Computed values

IrSiGe (space group Pmn2$_1$, orthorhombic) was studied in HSE06, where its bulk elastic modulus equals 170 GPa. HgLaSi (space group P6$_3$/mmc, hexagonal) was studied in HSE06, where its bulk elastic modulus equals 80 GPa. Within SevenNet-0 (machine-learned potential), Al$_2$BeSiN$_4$ (space group I$\bar{4}$2m, tetragonal) is found to have a bulk elastic modulus of 199 GPa. Within PBEsol, CuNiCaLa (space group Amm2, orthorhombic) is found to have a bulk elastic modulus of 51 GPa. GaAu$_4$Hf (space group Cmmm, orthorhombic) was studied in PBEsol, where its bulk elastic modulus equals 158 GPa. MgP$_2$ (space group Pna2$_1$, orthorhombic) was studied in MACE-MPA-0 (machine-learned potential), where its bulk elastic modulus equals 56 GPa. Within LDA, ordered Mg$_{0.5}$Hg$_{0.5}$O (space group R$\bar{3}$m, rhombohedral) is found to have a bulk elastic modulus of 116 GPa. InCdTlI$_3$Br$_3$ (space group P1, triclinic) was studied in MACE-MPA-0 (machine-learned potential), where its bulk elastic modulus equals 14 GPa. Within HISS, LaLuV2O8 (space group I-4m2) is found to have a bulk elastic modulus of 133 GPa. In$_4$CuRh$_3$ (space group P4/mmm, tetragonal) was studied in PBEsol, where its bulk elastic modulus equals 152 GPa. Ga$_4$PN$_2$Sb (space group P$\bar{4}$m2, tetragonal) was studied in MACE-MPA-0 (machine-learned potential), where its bulk elastic modulus equals 68 GPa. Co$_2$YP$_2$ (space group I4/mmm, tetragonal) was studied in PET-OMat-S (machine-learned potential), where its bulk elastic modulus equals 151 GPa. BeNaAs (space group P$\bar{6}$m2, hexagonal) was studied in PET-OMAD-S (machine-learned potential), where its bulk elastic modulus equals 41 GPa. Within PBEsol, ordered ZnTe$_{0.75}$Se$_{0.25}$ (space group P$\bar{4}$3m, cubic) is found to have a bulk elastic modulus of 53 GPa. K2LiTlI4 (space group P2/m) was studied in PBEsol, where its bulk elastic modulus equals 15 GPa. Within SevenNet-l3i5+D3(BJ) (machine-learned potential), AgCsO$_2$ (space group C2/c, monoclinic) is found to have a bulk elastic modulus of 27 GPa.